Q: What does r2SCAN give for the (01-12) surface of C10CaMg8N20Tc [P-3m1, No. 164]?
A: The WF is 4.1 eV.

Task: estimate the r2SCAN result for the (331) surface of Fe2MnSi [Fm-3m].
Answer: WF 4.2 eV

Task: estimate the r2SCAN result for the (01-18) surface of intermetallic Co3Ni4Cu [R-3m, No. 166].
Answer: WF 5.0 eV

Task: estimate the r2SCAN result for the (113) surface of intermetallic Nb2V4InSn [P4/mmm, No. 123].
Answer: WF 4.3 eV